First-principles data

PBEsol gives the (10-10) facet of Ca2F6Pb [P-3m1, No. 164] (slab thickness = 6.8 Å) a conduction band minimum below the vacuum level of 2.16 eV.
PBEsol gives the (010) surface of AlBN2 [Cm] (6.8 Å film) a conduction band minimum below the vacuum level of 2.75 eV.
PBEsol gives the (11-20) surface of CdHgSSe [P3m1] (8.6 Å film) a conduction band minimum below the vacuum level of 4.62 eV.
revTPSS predicts that the (100) facet of O2Si [P21, No. 4] (slab thickness = 4.4 Å) has a conduction band minimum below the vacuum level of 2.56 eV. In experiments on O2Si (phase not stated), the electron affinity is 0.9 eV.
PBE gives the (100) surface of YSc2In3N6 [C2/m] (7.0 Å film) a conduction band minimum below the vacuum level of 3.07 eV.
PBE gives the (110) facet of zincblende CSn (H-capped slab of thickness 10.8 Å) a conduction band minimum below the vacuum level of 2.98 eV.
PBE predicts that the (100) surface of Ga4AlP5 [Imm2] (7.8 Å film) has a conduction band minimum below the vacuum level of 4.11 eV.
rSCAN gives the (001) surface of MgHf2O5 [Cmcm] (5.2 Å film) a conduction band minimum below the vacuum level of 1.98 eV.
HSE06 gives an isolated sheet of MoTe4W [Pmma, No. 51] (3-layer stack) a conduction band minimum below the vacuum level of 3.71 eV.
HSE06 predicts that an isolated sheet of Ga5InTe6 [Cm, No. 8] (2-layer stack) has a conduction band minimum below the vacuum level of 3.45 eV.
LDA predicts that an isolated sheet of I2NbS2 has a conduction band minimum below the vacuum level of 4.27 eV.
LDA predicts that a sheet of CdH2O2 [P-3m1] (3 layers) has a conduction band minimum below the vacuum level of 2.68 eV.